Formula & Case & Functional & Remark & Result \\
\hline
F interstitial near the amorphous Al$_{2}$O$_{3}$/amorphous InGaZnO$_{4}$ interface & 6.3 Å into the amorphous InGaZnO4 from interface 2, bonded to 2 In at charge +1, bonded to 2 In + 1 Zn at charge -1 & r2SCAN & one site in one model; includes a wider rearrangement of the stack; involves a charge at which the stack's own anions bond to each other; the defect moves or rebonds away from this site; not converged with the cell's size; its depth differs with its charge; the same calculation in HSE06 missed its lab check & thermodynamic charge-state transition energy (+1/-1) measured from the valence band top of amorphous InGaZnO$_{4}$ 0.39 eV \\
N_O near the a-SiO$_{2}$/a-InGaZnO$_{4}$ interface & 1.3 Å into the amorphous InGaZnO4 from interface 1, at a site bonded to 1 Ga + 2 In & TASK & one site in one model; a metastable level in HSE06; the glass itself may hold the carrier; not converged with the cell's size; the same calculation in HSE06 missed its lab check & thermodynamic charge-state transition energy (+1/0) measured from the valence band top of amorphous InGaZnO$_{4}$ 0.13 eV \\